crystal	space group	case	functional	remark	result
AuAl2	Fm-3m	free-standing 2.34 nm thick (110) film, 11 atomic layers, 300 K, current along [1-10]	PBEsol + non-self-consistent spin-orbit coupling on rescaled r2SCAN geometries	not checked against measurements	width-normalised Sharvin conductance GSh/W 17.8 G₀/nm; area-normalized ballistic conductance 0.592 ×10¹⁵ S/m²; conductance per unit cross section relative to bulk in the ballistic limit 0.889; σ/σ_bulk (same constant τ) 0.730
Co	Fm-3m	free-standing 3 nm thick (111) film, 15 atomic layers, 300 K, current along [10-1]	r2SCAN on rescaled PBEsol geometries	not checked against measurements	width-normalised Sharvin conductance GSh/W 44.5 G₀/nm; area-normalized ballistic conductance 1.13 ×10¹⁵ S/m²; conductance per unit cross section relative to bulk in the ballistic limit 0.872; σ/σ_bulk (same constant τ) 0.854; majority-spin ballistic conductance fraction G_maj/(G_maj + G_min) 50 %
RhAl	Pm-3m	freestanding 5.05-nm-thick (110)-oriented thin film, 24-monolayer film, J ∥ [1-10], 300 K	PBEsol on rescaled r2SCAN geometries	not checked against measurements	width-normalised Sharvin conductance GSh/W 24.7 G₀/nm; area-normalized ballistic conductance 0.379 ×10¹⁵ S/m²; conductance per unit cross section relative to bulk in the ballistic limit 0.896; σ/σ_bulk (same constant τ) 0.774
TaC	Fm-3m	freestanding 1.12-nm-thick (100)-oriented thin film, 5-monolayer film, J ∥ [011], 300 K	RPBE on rescaled r2SCAN geometries	not checked against measurements	width-normalised Sharvin conductance GSh/W 14.8 G₀/nm; area-normalized ballistic conductance 1.02 ×10¹⁵ S/m²; conductance per unit cross section relative to bulk in the ballistic limit 0.966; σ/σ_bulk (same constant τ) 0.834
NiSi	Pnma	freestanding 1.11-nm-thick (001)-oriented thin film, 16 atomic layers, Si termination top and bottom, bulk-truncated d12(Si–Ni) = 0.59 Å, ordered N adatoms (5.9 nm⁻²) on the top face only, 300 K, I ∥ [100]	DFT (r2SCAN)	not checked against measurements	G_ball/W (ΔEF = -0.2 eV) 5.59 G₀/nm; G_ball/W (ΔEF = -0.1 eV) 5.98 G₀/nm; G_ball/W (ΔEF = +0.1 eV) 6.48 G₀/nm; G_ball/W (ΔEF = +0.2 eV) 7.01 G₀/nm
PtAl	P2_13	freestanding 0.73-nm-thick (100)-oriented thin film, ordered adsorption of 4.2 O atoms per nm² on the upper surface of a film 6 atomic layers thick, both surfaces ending in Al/Pt and cut 0.92 Å above the next Al/Pt layer, current flow at 300 K along the in-plane <100> direction that conducts better	PBEsol + non-self-consistent spin-orbit coupling on rescaled r2SCAN geometries	not checked against measurements	G_ball/W (ΔEF = -0.2 eV) 2.97 G₀/nm; G_ball/W (ΔEF = -0.1 eV) 2.92 G₀/nm; G_ball/W (ΔEF = +0.1 eV) 2.46 G₀/nm; G_ball/W (ΔEF = +0.2 eV) 1.86 G₀/nm
Os2Al3	I4/mmm	freestanding 0.71-nm-thick (001)-oriented thin film, 5-atomic-layer slab, both surfaces Al-terminated, unrelaxed spacing of 1.26 Å to the subsurface Os layer, T = 300 K, transport along [010]	RPBE on rescaled r2SCAN geometries	not checked against measurements	G_ball/W (ΔEF = -0.2 eV) 7.03 G₀/nm; G_ball/W (ΔEF = -0.1 eV) 5.36 G₀/nm; G_ball/W (ΔEF = +0.1 eV) 4.22 G₀/nm; G_ball/W (ΔEF = +0.2 eV) 3.95 G₀/nm
WSi2	I4/mmm	freestanding 1.14-nm-thick (110)-oriented thin film, thickness: 5 atomic layers, top-side adsorbate: ordered H at 5.6 atoms/nm², temperature: 300 K, transport direction: [1-1-1]	PBEsol on rescaled r2SCAN geometries	not checked against measurements	G_ball/W (ΔEF = -0.2 eV) 8.84 G₀/nm; G_ball/W (ΔEF = -0.1 eV) 8.17 G₀/nm; G_ball/W (ΔEF = +0.1 eV) 6.30 G₀/nm; G_ball/W (ΔEF = +0.2 eV) 5.97 G₀/nm
Au	Fm-3m	freestanding 1.19-nm-thick (111)-oriented thin film, thickness: 5 atomic layers, top-side adsorbate: ordered O at 6.8 atoms/nm², temperature: 300 K, transport direction: [10-1]	PBEsol + non-self-consistent spin-orbit coupling on rescaled r2SCAN geometries	not checked against measurements; partly reconstructed from the ideal cut	G_ball/W (ΔEF = -0.2 eV) 9.05 G₀/nm; G_ball/W (ΔEF = -0.1 eV) 8.79 G₀/nm; G_ball/W (ΔEF = +0.1 eV) 8.45 G₀/nm; G_ball/W (ΔEF = +0.2 eV) 8.49 G₀/nm
NiSi2	Fm-3m	freestanding 0.62-nm-thick (111)-oriented thin film, 6 atomic layers, Si termination top and bottom, bulk-truncated d12(Si–Ni) = 0.78 Å, ordered H adatoms (8 nm⁻²) on the top face only, 300 K, I ∥ [10-1]	DFT (r2SCAN)	not checked against measurements; magnetic here, unlike the bulk, perhaps spuriously	G_ball/W (ΔEF = +0.2 eV) 3.47 G₀/nm
Ni	Fm-3m	freestanding 0.52-nm-thick (100)-oriented thin film, 3-monolayer film, J ∥ [011], 300 K	r2SCAN on rescaled PBEsol geometries	not checked against measurements	G_ball/W (ΔEF = -0.2 eV) 12.5 G₀/nm; G_ball/W (ΔEF = -0.1 eV) 12.4 G₀/nm; G_ball/W (ΔEF = +0.1 eV) 11.3 G₀/nm; G_ball/W (ΔEF = +0.2 eV) 11.1 G₀/nm
HfN	Fm-3m	freestanding 0.9-nm-thick (100)-oriented thin film, 4-monolayer film, J ∥ [001], 300 K	RPBE on rescaled r2SCAN geometries	not checked against measurements	G_ball/W (ΔEF = -0.2 eV) 9.26 G₀/nm; G_ball/W (ΔEF = -0.1 eV) 10.6 G₀/nm; G_ball/W (ΔEF = +0.1 eV) 12.0 G₀/nm; G_ball/W (ΔEF = +0.2 eV) 12.8 G₀/nm